With r2SCAN+rVV10//rev-vdW-DF2, we obtain for C2H5(ads) on Rh(100) (remark: the same calculation in rev-vdW-DF2 missed its lab check) a formation energy (against CH4(g) and H2(g)) of 0.78 eV.
With HSE06, we obtain for silver substituting for titanium in tetragonal SrTiO3 (No. 140) (charge -2, spin 1/2, about Ci symmetry, nucleus: Sr with 12 O at 2.54 to 3.13 Å, 3.41 Å from the atom with the most spin, mean of 4 alike) (remark: some of the distortion may be the host's own; the isotropic part lacks core polarization) an isotropic ⁸⁷Sr hyperfine coupling a of 0.52 MHz and an axial ⁸⁷Sr hyperfine coupling b (A∥ = a + 2b) of -0.03 MHz.
Calculations on a metal with a share of the trapped electrons at interstitial H (charge -1; with two electrons trapped on metals) in a-InGaZnO (In:Ga:Zn = 2:3:1) with HSE06 ΔSCF on r2SCAN geometries (remark: not checked against measurements; a learned potential made the glass; without the cell's charged background, about 0.2 eV higher per unit of positive charge; some sites may ionize in a larger cell; some sites aren't minima in HSE06; some sites include a lasting rearrangement of the glass; most sites are probably less stable than at charge +1) yield a core-level In 3d binding-energy shift (relative to its element's mean in the defect-free film, mean over 33 sites where that is In) of -0.57 eV, a core-level In 3d binding-energy shift (relative to its element's mean in the defect-free film, lowest of 33 sites where that is In) of -1.60 eV, a core-level In 3d binding-energy shift (relative to its element's mean in the defect-free film, highest of 33 sites where that is In) of -0.04 eV, a core-level In 3d binding-energy shift (relative to its element's mean in the defect-free film, mean over the 7 sites where it's bonded to 3 O) of -0.44 eV, a core-level In 3d binding-energy shift (relative to its element's mean in the defect-free film, mean over the 22 sites where it's bonded to 4 O) of -0.61 eV and a core-level In 3d binding-energy shift (relative to its element's mean in the defect-free film, mean over the 4 sites where it's bonded to 5 O) of -0.55 eV.
Calculations on platinum substituting for lithium in ferroelectric LiNbO3 with DD-RSH-CAM (remark: spin-orbit coupling matters here, and is left out; less sure for a partly filled d or f shell) yield a transition level above valence band (+4/+3) of 1.57 eV, a transition level below conduction band (+4/+3) of 4.62 eV, a transition level above valence band (+3/+1) of 3.94 eV, a transition level below conduction band (+3/+1) of 2.26 eV, a transition level above valence band (+1/-1) of 4.31 eV and a transition level below conduction band (+1/-1) of 1.89 eV.
Calculations on the removal of one surface atom as TiBr4(g) on initially adsorbate-free anatase TiO2(001) with 3.1 × 10¹⁴ O atoms/cm² replaced, 2 Br for each O (1.28 nm² surface cell) with RPBE//r2SCAN+rVV10 (remark: not checked against measurements; a rebuilt layer, which a real surface needn't reach; an upper bound; the starting surface has a lower form) yield a removal energy (at the easiest site found, with any ligands taken from the surface) of 0.44 eV.
Calculations on a rhodium interstitial defect in zinc-blende GaAs (No. 216) (global-minimum configuration found for each charge state) with HSE06 yield a change in formation energy at a hydrostatic volume change of -1.5% (charge -1, Fermi level at the valence band top) of 72 meV, a change in formation energy at a hydrostatic volume change of +1.5% (charge -1, Fermi level at the valence band top) of -73 meV, a change in formation energy at -2% biaxial strain in the (001) plane in the most favourable orientation (charge -1, Fermi level at the valence band top) of 11 meV, a change in formation energy at +2% biaxial strain in the (001) plane in the most favourable orientation (charge -1, Fermi level at the valence band top) of -264 meV, a change in formation energy at -1% strain under uniaxial stress along [110] in the most favourable orientation (charge -1, Fermi level at the valence band top) of -36 meV and a change in formation energy at +1% strain under uniaxial stress along [110] in the most favourable orientation (charge -1, Fermi level at the valence band top) of -69 meV.
Calculations on C on O's site next to La on Al's site in α-Al2O3 (R-3c) (charge -1, spin 1/2, about C1 symmetry, nucleus: Al with 5 O at 1.89 to 2.04 Å and 1 C at 1.96 Å, 1.96 Å from the atom with the most spin) with DD-PBE0 on HSE06 geometries yield a quadrupole coupling eQVzz/h of ²⁷Al of -14.1 MHz and a net spin on the atom (in its Voronoi cell) of 0.005 electrons.
With r2SCAN, we obtain for titanium substituting for silicon next to phosphorus substituting for carbon in 4H-SiC (on the quasi-cubic site of C and the quasi-cubic site of Si, net spin 0 μB at charge +1 and 1 μB at charge 0) (remark: such barriers missed their lab check, and real ones can be far lower) a Marcus capture barrier (electron capture at charge +1) of 0.05 eV and a Marcus capture barrier (hole capture at charge 0) of 2.28 eV.